Computed values

| crystal | system | functional | avg. bond length (stretching bonds) [Å] |
|---|---|---|---|
| (101) surface of α-cristobalite SiO2 with 4.9 Q³ silanols/nm² | band of the O-H stretch of weakly hydrogen-bonded OH bonded to Al and Si (one mode per cell) at the reacting site before the step Al-O-H* + HfCl4 → Al-O-HfCl3* + HCl (earlier: AlMe3 monomer binds at O-H and loses Me as CH4, then H2O replaces the grafted group's Me with OH, releasing CH4 (twice)), 1.6 nm² surface cell | GGA-PBEsol | 0.997 |